{"formula": "glassy InGaZnO₄", "case": "O atom (bonded to 1 In, 1 Ga and 1 Zn; 3.41 Å from the defect) at interstitial H (charge -1; as H on metal; nearest metals Ga at 1.6 Å, Zn at 2.9 Å, Ga at 3.2 Å, In at 3.2 Å and Ga at 3.3 Å)", "xc": "HSE06 on r2SCAN geometries", "remark": "such values missed their lab check; a learned potential made the glass; usually not the lowest form at this charge", "¹⁷O NMR quadrupolar coupling parameter C_Q [MHz]": 5.41}
{"formula": "amorphous In-Ga-Zn oxide (In:Ga:Zn = 1:2:1)", "case": "O atom (bonded to 4 Ga; to 3 Ga without the defect; 3.43 Å from the defect) at an O vacancy (charge +2; the missing O was bonded to 2 Ga and 1 Zn; nearest metals Zn at 2.2 Å, Ga at 2.3 Å, Ga at 2.6 Å, Zn at 3.3 Å and Zn at 3.5 Å)", "xc": "LAK on r2SCAN geometries", "remark": "such values missed their lab check; a learned potential made the glass", "¹⁷O NMR quadrupolar coupling parameter C_Q [MHz]": 3.66}
{"formula": "amorphous Ga2O3", "case": "O atom (bonded to 3 Ga; 2.54 Å from the defect) at interstitial H (charge +1; as a hydroxyl; nearest metals Ga at 2.4 Å, Ga at 2.5 Å, Ga at 2.6 Å, Ga at 2.6 Å and Ga at 2.7 Å)", "xc": "r2SCAN meta-GGA", "remark": "such values missed their lab check; a learned potential made the glass", "¹⁷O NMR quadrupolar coupling parameter C_Q [MHz]": 4.55, "electric field gradient asymmetry parameter": 0.68}
{"formula": "amorphous In-Ga-Zn oxide (In:Ga:Zn = 2:2:1)", "case": "O atom (bonded to 1 In, 1 Ga and 1 Zn at 1.82 to 2.09 Å), defect-free, quenched sample 5", "xc": "LAK on r2SCAN geometries", "remark": "such values missed their lab check; a learned potential made the glass", "¹⁷O NMR quadrupolar coupling parameter C_Q [MHz]": 4.60}
{"formula": "amorphous indium zinc oxide with an atomic In:Zn ratio of 1:5", "case": "O atom (bonded to 4 Zn; 3.27 Å from the defect) (the lower in coupling of 2 such) at an O vacancy (charge +2; the missing O was bonded to 4 Zn; nearest metals Zn at 1.9 Å, Zn at 2.3 Å, Zn at 2.3 Å, Zn at 2.6 Å and Zn at 3.1 Å)", "xc": "LAK on r2SCAN geometries", "remark": "such values missed their lab check; a learned potential made the glass", "¹⁷O NMR quadrupolar coupling parameter C_Q [MHz]": -1.96}
{"formula": "amorphous oxide with a metal composition of In:Ga:Zn = 2:1:1", "case": "O atom (bonded to 3 In and 1 Zn at 2.00 to 2.31 Å), quenched sample no. 2, free of defects", "xc": "r2SCAN meta-GGA", "remark": "such values missed their lab check; a learned potential made the glass", "¹⁷O NMR quadrupolar coupling parameter C_Q [MHz]": -1.74, "electric field gradient asymmetry parameter": 0.46}
{"formula": "amorphous oxide with a metal composition of In:Ga:Zn = 1:3:6", "case": "O atom (bonded to 2 Ga and 2 Zn; 3.52 Å from the defect) at interstitial H (charge -1; as a hydroxyl; nearest metals Zn at 2.5 Å, Zn at 2.6 Å, Zn at 2.7 Å, Ga at 2.8 Å and Ga at 2.8 Å)", "xc": "LAK on r2SCAN geometries", "remark": "such values missed their lab check; a learned potential made the glass; metals trap two of the electrons, and in HSE06 such forms are almost never as stable as charge +1", "¹⁷O NMR quadrupolar coupling parameter C_Q [MHz]": 2.75}
{"formula": "amorphous oxide with a metal composition of In:Ga:Zn = 1:3:2", "case": "O atom (bonded to 2 Ga and 2 Zn; 3.55 Å from the defect) at an O vacancy holding one H (charge -1; as H on metal; the missing O was bonded to 2 In and 1 Ga; nearest metals Ga at 1.8 Å, In at 1.8 Å, In at 2.0 Å, Ga at 3.2 Å and Ga at 3.2 Å)", "xc": "LAK on r2SCAN geometries", "remark": "such values missed their lab check; a learned potential made the glass; it may ionize in a larger cell; metals trap two of the electrons, and in HSE06 such forms are almost never as stable as charge +1", "¹⁷O NMR quadrupolar coupling parameter C_Q [MHz]": -1.95}
{"formula": "amorphous oxide with a metal composition of In:Ga:Zn = 5:1:3", "case": "O atom (bonded to 3 In and 1 Zn; 3.17 Å from the defect) at an O vacancy holding one H (charge +1; as H on metal; the missing O was bonded to 3 In and 1 Zn; nearest metals In at 1.9 Å, In at 2.5 Å, In at 2.5 Å, Zn at 2.6 Å and In at 3.3 Å)", "xc": "r2SCAN meta-GGA", "remark": "such values missed their lab check; a learned potential made the glass; includes a lasting rearrangement of the glass", "¹⁷O NMR quadrupolar coupling parameter C_Q [MHz]": 3.40, "electric field gradient asymmetry parameter": 0.11}
{"formula": "amorphous oxide with a metal composition of In:Ga:Zn = 10:1:1", "case": "O atom (bonded to 3 In and 1 Ga at 1.82 to 2.46 Å), quenched sample no. 1, free of defects", "xc": "HSE06 on r2SCAN geometries", "remark": "such values missed their lab check; a learned potential made the glass", "¹⁷O NMR quadrupolar coupling parameter C_Q [MHz]": 3.64}
{"formula": "glassy In₂O₃", "case": "O atom (bonded to 4 In at 2.13 to 2.30 Å), quenched sample no. 4, free of defects", "xc": "r2SCAN with semicore states", "remark": "such values missed their lab check; a learned potential made the glass", "¹⁷O NMR quadrupolar coupling parameter C_Q [MHz]": -1.71}
{"formula": "amorphous oxide with a metal composition of In:Ga:Zn = 1:1:2", "case": "O atom (bonded to 1 In, 1 Ga and 2 Zn; 3.96 Å from the defect) at interstitial H (charge -1; as H on metal; nearest metals Ga at 1.7 Å, In at 1.9 Å, Zn at 2.7 Å, In at 3.1 Å and Zn at 3.2 Å)", "xc": "r2SCAN meta-GGA", "remark": "such values missed their lab check; a learned potential made the glass; usually not the lowest form at this charge", "¹⁷O NMR quadrupolar coupling parameter C_Q [MHz]": -2.55, "electric field gradient asymmetry parameter": 0.18}
{"formula": "amorphous oxide with a metal composition of In:Ga:Zn = 3:1:2", "case": "O atom (bonded to 4 In at 2.10 to 2.29 Å), quenched sample no. 1, free of defects", "xc": "LAK on r2SCAN geometries", "remark": "such values missed their lab check; a learned potential made the glass", "¹⁷O NMR quadrupolar coupling parameter C_Q [MHz]": 2.77}
{"formula": "amorphous oxide with a metal composition of In:Ga:Zn = 4:1:1", "case": "O atom (bonded to 2 In and 1 Ga; 2.55 Å from the defect) at an O vacancy holding two H (charge 0; as two H on metals; the missing O was bonded to 3 In and 1 Ga; nearest metals In at 2.2 Å, In at 2.2 Å, In at 2.2 Å, Ga at 2.3 Å and In at 3.1 Å)", "xc": "HSE06 on r2SCAN geometries", "remark": "such values missed their lab check; a learned potential made the glass", "¹⁷O NMR quadrupolar coupling parameter C_Q [MHz]": 5.68}
{"formula": "amorphous indium zinc oxide with an atomic In:Zn ratio of 1:1", "case": "O atom (bonded to 4 In; 2.54 Å from the defect) at an O vacancy holding two H (charge 0; as two H on metals; the missing O was bonded to 4 In; nearest metals In at 2.1 Å, In at 2.1 Å, In at 2.3 Å, In at 2.5 Å and In at 3.5 Å)", "xc": "HSE06 on r2SCAN geometries", "remark": "such values missed their lab check; a learned potential made the glass; includes a lasting rearrangement of the glass; the sign means little, as η is near 1", "¹⁷O NMR quadrupolar coupling parameter C_Q [MHz]": 2.33}
{"formula": "amorphous gallium zinc oxide with an atomic Ga:Zn ratio of 1:1", "case": "O atom (neighbours Ga at 1.89 Å (which has 4 O), Ga at 1.90 Å (5 O), Ga at 1.99 Å (4 O); 3.97 Å from the defect) at an O vacancy holding one H (charge +1; as H on metal; the missing O was bonded to 2 Ga and 1 Zn; nearest metals Zn at 1.9 Å, Ga at 2.1 Å, Ga at 2.2 Å, Ga at 3.2 Å and Zn at 3.2 Å)", "xc": "HSE06 on r2SCAN geometries", "remark": "such values missed their lab check; a learned potential made the glass", "¹⁷O NMR quadrupolar coupling parameter C_Q [MHz]": 4.79, "electric field gradient asymmetry parameter": 0.39}
{"formula": "amorphous oxide with a metal composition of In:Ga:Zn = 3:1:1", "case": "O atom (bonded to 4 In; 3.22 Å from the defect) at an O vacancy holding two H (charge +2; as one H on metal and a hydroxyl; the missing O was bonded to 3 In; nearest metals In at 1.8 Å, In at 2.5 Å, In at 2.7 Å, Zn at 3.3 Å and In at 3.5 Å)", "xc": "LAK on r2SCAN geometries", "remark": "such values missed their lab check; a learned potential made the glass", "¹⁷O NMR quadrupolar coupling parameter C_Q [MHz]": -2.02}
{"formula": "amorphous oxide with a metal composition of In:Ga:Zn = 1:1:4", "case": "O atom (bonded to 2 Ga and 2 Zn; to 2 Ga and 1 Zn without the defect; 3.07 Å from the defect) at an O vacancy holding one H (charge -1; as H on metal; the missing O was bonded to 1 In and 3 Zn; nearest metals Ga at 1.5 Å, In at 1.8 Å, Zn at 2.5 Å, Zn at 2.6 Å and Zn at 3.3 Å)", "xc": "HSE06 on r2SCAN geometries", "remark": "such values missed their lab check; a learned potential made the glass; metals trap two of the electrons, and in HSE06 such forms are almost never as stable as charge +1", "¹⁷O NMR quadrupolar coupling parameter C_Q [MHz]": -3.09}
{"formula": "amorphous oxide with a metal composition of In:Ga:Zn = 4:2:3", "case": "O atom (bonded to 1 Ga and 2 Zn; 2.89 Å from the defect) at interstitial H (charge -1; as H on metal; nearest metals In at 1.9 Å, In at 1.9 Å, Ga at 2.8 Å, Ga at 2.9 Å and In at 3.2 Å)", "xc": "r2SCAN meta-GGA", "remark": "such values missed their lab check; a learned potential made the glass; usually not the lowest form at this charge; the sign means little, as η is near 1", "¹⁷O NMR quadrupolar coupling parameter C_Q [MHz]": 4.93, "electric field gradient asymmetry parameter": 1}